First-principles data

[harmonic transition-state theory on RPBE//rev-vdW-DF2] HCOOH* → COOH* + H* on Mo(110) precovered with 10.7 O/nm², lateral cell area: 1.12 nm² (remark: the layer has a lower arrangement that the search missed; the barrier may be far too high, as the path may not begin at the reactant's lowest pose; counts from the reactant's rearranged layer; the top may be too high, as its layer is in a higher form than the reactant's; any barrier to entering the layer is left out): log₁₀ of the reaction probability per gas-surface collision at 300 °C, without blocking by the layer = -10.0
[r2SCAN] non-crystalline Ga-Zn oxide of metal composition Ga:Zn = 1:1, Zn atom (neighbours O at 1.92, 1.94 and 2.14 Å; H at 1.68 Å; nearest metal Zn at 3.05 Å; 1.68 Å from the defect) at an O vacancy holding one H (charge +1; as H on metal; the missing O was bonded to 2 Ga and 2 Zn; nearest metals Zn at 1.8 Å, Zn at 2.0 Å, Ga at 2.5 Å, Zn at 3.0 Å and Ga at 3.0 Å) (remark: not checked against measurements; a learned potential made the glass; without the cell's charged background, about 0.2 eV higher per unit of positive charge; with the core hole its sign may differ): initial-state Zn 1s core-level shift (CLS) from the mean Zn binding energy in the defect-free film = 0.39 eV, initial-state chemical shift of the Zn 1s XPS binding energy from the same atom's defect-free value = 0.11 eV
[r2SCAN] amorphous InGaZnO4 of low density (5.24 g/cm³), Zn atom (neighbours O at 1.87, 1.90 and 1.92 Å; nearest metal Ga at 3.15 Å; 2.96 Å from the defect) at an O vacancy (charge +2; the missing O was bonded to 1 In and 2 Zn; nearest metals Zn at 2.2 Å, In at 2.4 Å, Zn at 3.0 Å, Ga at 3.1 Å and Ga at 3.2 Å) (remark: not checked against measurements; a learned potential made the glass; without the cell's charged background, about 0.2 eV higher per unit of positive charge; with the core hole its sign may differ): initial-state Zn 1s core-level shift (CLS) from the mean Zn binding energy in the defect-free film = 1.18 eV, initial-state chemical shift of the Zn 1s XPS binding energy from the same atom's defect-free value = 1.38 eV
[LAK on r2SCAN geometries] amorphous multicomponent oxide with In, Ga and Zn cations in a mole ratio of 2:1:3, O atom (bonded to 2 In, 1 Ga and 1 Zn; 2.62 Å from the defect) at interstitial H (charge +1; as a hydroxyl; nearest metals Ga at 2.4 Å, In at 2.6 Å, In at 2.7 Å, In at 2.8 Å and In at 3.1 Å) (remark: such values missed their lab check; a learned potential made the glass): ¹⁷O quadrupolar coupling constant C_Q = -2.70 MHz